DFT results

Task: estimate the DFT (PBEsol) result for monoclinic Rb2SnPbAsBi in Cm.
Answer: energy difference ΔE with respect to the P3m1 arrangement having 0% dissimilar-atom pairs 2.733 meV/atom